First-principles data

LAK run on fcc Ir (Fm-3m) finished: calculated band gap = 0.00 eV; vs experimental value: band gap = 0 eV (fcc, a metal, no gap)
LAK run on Ba2NbO6Pb (P4/mmm) (remark: doubtful: it includes the strain energy of another functional's geometry) finished: formation energy = -2.57 eV atom⁻¹
PBE run on CHfP3Ti3 (R3m) finished: mean atomic volume = 14.7 Å³ per atom
PBE run on CsLaS2 (R-3m), +1% biaxial strain in the (0001) plane (remark: without LO-TO splitting) finished: highest-frequency Γ mode without LO–TO splitting = 232 cm^-1
MACE-MPA-0 (machine-learned potential) run on N2TaZr (P-6m2) finished: formation energy = -1.42 eV atom⁻¹
BLYP run on trimolybdenum phosphide (I-42m), -0.8% [100] uniaxial strain finished: density of states within about 0.4 eV of the Fermi energy = 0.702 states/eV per atom
PBEsol run on matlockite-type BrFPb (remark: without LO-TO splitting) finished: highest-frequency Γ mode without LO–TO splitting = 263 cm^-1
MACE-MPA-0 (machine-learned potential) run on C2TaV (P-6m2) finished: C44 = 188.7 GPa, polycrystalline Poisson's ratio ν (Hill average) = 0.280, longitudinal acoustic velocity (polycrystalline average) = 7.350 km s⁻¹, speed of sound (shear waves, polycrystal) = 4.064 km s⁻¹, ΘD (elastic) = 626.1 K
PBE+U run on Fe2K2O4Zn (C2/c) finished: magnetic moment per atom = 0.00 μB per atom
r2SCAN run on monoclinic lanthanum tantalate, -0.5% [010] uniaxial strain finished: longest O–neighbour distance in the first coordination sphere = 2.042 angstrom, mean ε_trans = 0.192 %
PET-OMat-S+D3(BJ) (machine-learned potential) run on AlGa5N6 (P31m), -0.75% biaxial strain parallel to (0001) finished: strain energy = 1.709 meV atom⁻¹, average in-plane normal stress (+ tensile, − compressive) = -3.285 GPa
rev-vdW-DF2 run on AlAs3B2 (Fmm2) finished: mean atomic volume = 21.5 Å³ per atom